{"compound": "CuPd", "space_group": "R-3m, No. 166", "system": "(11-20)-oriented surface, 9.4 Å film", "method": "HISS", "WF [eV]": 4.67}
{"compound": "Al4N2AsP", "space_group": "Cc", "method": "SevenNet-l3i5 (machine-learned potential)", "formation energy from the elements [eV/atom]": -0.69}
{"compound": "Rb2NiBr5", "space_group": "I4mm", "system": "(100) surface, 7.4 Å film", "method": "PBEsol+DMFT", "largest persistent d-electron local moment in the paramagnet [Bohr magnetons]": 1.092, "largest instantaneous d-electron local moment [Bohr magnetons]": 1.428}
{"compound": "Cd3MgS4", "space_group": "P3m1, No. 156", "system": "In substituting for Mg (InMg), 1 in 4", "method": "mBEEF", "remark": "doubtful: it includes the strain energy of another functional's geometry", "substitution energy E_sub [eV]": 3.03}
{"compound": "SrHOI", "space_group": "P63mc, No. 186", "system": "(11-20)-oriented surface, 10.5 Å film", "method": "DFT-HSE06", "conduction band minimum below the vacuum level [eV]": 1.72}
{"compound": "EuAu2Ge2", "space_group": "I4/mmm", "system": "(100) surface, 6.6 Å film", "method": "DFT-PBEsol", "spin polarization near the Fermi level [%]": 57.80, "largest single-site spin moment (m_max) [Bohr magnetons]": 6.871}
{"compound": "Sn3CdSe4", "space_group": "R-3m, No. 166", "system": "neutral Cd-on-Sn antisite defect (CdSn) (site 2 of 2), 32-atom cell, from the pure elements", "method": "LAK", "remark": "doubtful: it includes the strain energy of another functional's geometry", "formation enthalpy [eV]": -0.83}
{"compound": "In2Mg3Ge3N8", "space_group": "P-4, No. 81", "system": "Zn substituting for Mg (ZnMg) (site 1 of 2), 1 in 6", "method": "DFT-PBEsol", "substitution energy E_sub [eV]": 1.47}